DFT results

## ScNaSSe (P3m1, No. 156)
r2SCAN results
frequency of the lowest Γ-point optical mode (negative values denote imaginary frequencies): 109.8 1/cm

## LaYCo (Immm), at 8 GPa
LDA results
atomic volume: 21.2 Å^3/atom

## PtRh2ScB (P4/mmm, No. 123), at the lattice parameters of ScRh2NiB
r2SCAN results
average nearest-neighbour interatomic distance: 2.154 Å
⟨d⟩ from the Pt site to its 2 NNs: 1.928 Å

## CuAuNi2 (C2/m, No. 12)
HISS results
spin polarization near E_F: -9.49 %
largest on-site spin moment: 1.003 Bohr magnetons

## MgRh2Zn (Fm-3m), on the lattice of MgRh2Si
LDA results
calculated E_gap: 0.00 eV

## MgSiO3 post-perovskite (Cmcm)
PET-OMat-S (machine-learned potential) results
frequency of the lowest Γ-point optical mode (negative values denote imaginary frequencies): 192.9 1/cm

## CoLaSi2 (Cmcm, No. 63)
PBEsol results
frequency of the lowest Γ-point optical mode (negative values denote imaginary frequencies): 109.7 1/cm

## IrInO4 (I41md)
SevenNet-l3i5 (machine-learned potential) results
atomic volume: 12.2 Å^3/atom

## AgGaSe2 (AGSe) (Amm2, No. 38)
PBEsol results
E_form: -0.21 eV atom⁻¹
observed: AgGaSe2 (I-42d): formation enthalpy = -239.4 kJ/mol (298 K, EMF)

## HgLi2SiSe2Te2 (Fmm2, No. 42)
PET-MAD-S 1.6 (machine-learned potential) results
frequency of the lowest Γ-point optical mode (negative values denote imaginary frequencies): 28.11 1/cm

## Ni2CuGa3 (P-3m1), on the lattice of Ni2CuAl3
r2SCAN results
frequency of the lowest Γ-point optical mode (negative values denote imaginary frequencies): 96.43 1/cm

## BeHgZn3S5 (R3m)
PBEsol results
electron effective mass: 0.18 m_e

## VZrAs2 (P63mc, No. 186), at the lattice parameters of ZrTiAs2
TM results
net magnetization: 0.39 μB per atom

## Mo2WS2Se4 (Cm, No. 8)
MS0 results
remark: doubtful: it includes the strain energy of another functional's geometry
E_form: -0.66 eV atom⁻¹

## Bi2STeI2 (P3m1, No. 156)
r²SCAN+D3(BJ) results
frequency of the lowest Γ-point optical mode (negative values denote imaginary frequencies): 16.15 1/cm

## BaNiCuSi (P-6m2)
PBEsol results
calculated E_gap: 0.00 eV